Simulation summary

Task: estimate the r2SCAN meta-GGA result for Ag₇In (Fm3̄m).
Answer: first-neighbor distance r(Ag–Ag) 2.93 Å and shortest Ag–In bond length 2.93 Å

Task: estimate the r2SCAN+U+rVV10 result for CdCl2-type Cl₂Ni (R3̄m).
Answer: shortest Ni–Cl bond length 2.40 Å

Q: What does r2SCAN+rVV10 give for Cl₃Np (P6₃/m)?
A: The shortest Np–Cl bond length is 2.90 Å.

Q: What does r2SCAN meta-GGA give for N₂O₅Zr₄ (I4cm)?
A: The shortest Zr–N bond length is 2.12 Å and the shortest Zr–O bond length is 2.14 Å.

Q: What does r2SCAN meta-GGA give for AlF₆LiMg (P321)?
A: The shortest Al–F bond length is 1.81 Å, the shortest Li–F bond length is 1.93 Å and the shortest Mg–F bond length is 1.97 Å.

Q: What does r2SCAN meta-GGA give for O₇RuSm₃ (Amm2)?
A: The shortest Ru–O bond length is 1.91 Å and the shortest Sm–O bond length is 2.26 Å.

Q: What does r2SCAN meta-GGA give for AsAuNa₂ (Cmcm)?
A: The shortest Au–As bond length is 2.51 Å and the shortest Na–As bond length is 2.98 Å.

Q: What does r2SCAN meta-GGA give for O₆Sc₂Te (P321)?
A: The shortest Te–O bond length is 1.91 Å and the shortest Sc–O bond length is 2.06 Å.

Task: estimate the r2SCAN meta-GGA result for AgF₆Pd (P1̄).
Answer: shortest Pd–F bond length 1.89 Å and shortest Ag–F bond length 2.08 Å

Q: What does r2SCAN+rVV10 give for InAlSe2 (I4/mcm)?
A: The shortest Al–Se bond length is 2.39 Å and the first-neighbor distance r(In–In) is 3.00 Å.

Task: estimate the r2SCAN+U result for K2FeP2O7 (P-421m).
Answer: shortest P–O bond length 1.50 Å, shortest Fe–O bond length 2.00 Å and shortest K–O bond length 2.75 Å

Q: What does r2SCAN meta-GGA give for BaBiO2I (Cmcm)?
A: The shortest Bi–O bond length is 2.22 Å, the shortest Ba–O bond length is 2.67 Å and the shortest Ba–I bond length is 3.60 Å.

Task: estimate the r2SCAN+U result for CuFeO₇P₂ (P1).
Answer: shortest P–O bond length 1.50 Å, shortest Cu–O bond length 1.97 Å and shortest Fe–O bond length 1.97 Å

Task: estimate the r2SCAN meta-GGA result for B₃Ca₄EuO₁₀ (Cm).
Answer: shortest B–O bond length 1.38 Å, shortest Eu–O bond length 2.23 Å and shortest Ca–O bond length 2.32 Å

Q: What does r2SCAN+U give for FeNaO₈Se₂ (C2/m)?
A: The shortest Se–O bond length is 1.60 Å, the shortest Fe–O bond length is 1.97 Å and the shortest Na–O bond length is 2.38 Å.

Task: estimate the r2SCAN+U result for MnO₆Si₂Zn (C2/c).
Answer: shortest Si–O bond length 1.61 Å, shortest Zn–O bond length 1.91 Å and shortest Mn–O bond length 2.12 Å